r2SCAN+D3(BJ) predicts that WMoGe2Si2 (No. 65) has a density of states within about 0.4 eV of the Fermi energy of 0.148 states/eV per atom. DFT (PBEsol) predicts that CoNi3Si4 (No. 6) (under +2% of biaxial strain in the (100) plane (on the ordered crystal's own axes)) has a density of states within about 0.4 eV of the Fermi energy of 0.302 states/eV per atom. GFN1-xTB (tight binding) gives Ge5Si3C2 (No. 8) a density of states within about 0.4 eV of the Fermi energy of 0.103 states/eV per atom, a Hill shear modulus of 44.96 GPa, a Young's modulus (Voigt–Reuss–Hill average) of 115.6 GPa and a Poisson's ratio (Voigt–Reuss–Hill average) of 0.286. DFT (PBEsol) predicts that Ga4Al2N5P (No. 156) has a density of states within about 0.4 eV of the Fermi energy of 0.053 states/eV per atom. DFT (PBEsol) predicts that TiVO4 (No. 113) has a density of states within about 0.4 eV of the Fermi energy of 0.393 states/eV per atom, a DOS spin polarization near EF of 80.75 % and a maximum site-projected spin moment of 0.721 μ_B. DFT (PBEsol) predicts that Hf substituting for Y in TbYFe4 (F-43m) (1 in 4) (remark: doubtful) has a density of states within about 0.4 eV of the Fermi energy of 1.893 states/eV per atom and a DOS spin polarization near EF of -55.68 %. r2SCAN meta-GGA predicts that substitutional S on the P site (next to 3 Ta and 3 W) in TaWMoP3 (No. 156) (1 in 12) has a density of states within about 0.4 eV of the Fermi energy of 0.417 states/eV per atom. MS2 gives Ti4GeSi7 (No. 5) a density of states within about 0.4 eV of the Fermi energy of 0.347 states/eV per atom. r2SCAN+SOC predicts that substitutional Hf on the Ta site in TaN (No. 187) (under -2.4% of biaxial strain in the (0001) plane, 25% Hf) has a density of states within about 0.4 eV of the Fermi energy of 0.322 states/eV per atom. r2SCAN meta-GGA predicts that Mg5Zn3 (No. 38) has a density of states within about 0.4 eV of the Fermi energy of 0.276 states/eV per atom. r2SCAN meta-GGA predicts that a neutral C-site vacancy in CSi7 (No. 115) (32-atom cell) has a density of states within about 0.4 eV of the Fermi energy of 0.074 states/eV per atom. vdW-DF-C09 gives substitutional Pb on the In site (site 1 of 2) in In2Al2AsSb3 (No. 160) (1 in 8) a density of states within about 0.4 eV of the Fermi energy of 0.112 states/eV per atom. DFT (PBE) predicts that Ta3Hf3Ti2Si8 (Pmm2) has a density of states within about 0.4 eV of the Fermi energy of 0.521 states/eV per atom. DFT-LDA predicts that a neutral N-site vacancy (site 2 of 4) in Hf2Zr3CN4 (No. 8) (30-atom cell) has a density of states within about 0.4 eV of the Fermi energy of 0.299 states/eV per atom. r2SCAN meta-GGA gives HfTiSiGe (No. 47) a density of states within about 0.4 eV of the Fermi energy of 0.497 states/eV per atom. SCAN predicts that A15 V3Si (No. 223) has a density of states within about 0.4 eV of the Fermi energy of 1.188 states/eV per atom. r2SCAN meta-GGA gives a neutral N-site vacancy in δ-HfN (32-atom cell) a density of states within about 0.4 eV of the Fermi energy of 0.304 states/eV per atom. PBE+D3(BJ) gives a substitutional Al impurity in Au (1 in 27) (remark: doubtful) a density of states within about 0.4 eV of the Fermi energy of 0.257 states/eV per atom. rev-vdW-DF2 gives a substitutional Zn impurity in W (1 in 32) a density of states within about 0.4 eV of the Fermi energy of 0.446 states/eV per atom. r2SCAN+rVV10 predicts that substitutional W on the Nb site in Ti2TaNbRu4 (No. 166) (1 in 4) has a density of states within about 0.4 eV of the Fermi energy of 1.079 states/eV per atom. DFT (PBEsol) predicts that Ba3Sr (No. 194) has a density of states within about 0.4 eV of the Fermi energy of 1.650 states/eV per atom. r2SCAN meta-GGA predicts that a neutral As-site vacancy (site 1 of 3) in In6PAs3Sb2 (No. 156) (36-atom cell) has a density of states within about 0.4 eV of the Fermi energy of 0.390 states/eV per atom. rSCAN predicts that substitutional Bi on the Si site in WSiC2 (No. 186) (12.5% Bi) has a density of states within about 0.4 eV of the Fermi energy of 0.340 states/eV per atom. r2SCAN meta-GGA gives Au5CuSn6 (No. 12) a density of states within about 0.4 eV of the Fermi energy of 0.364 states/eV per atom.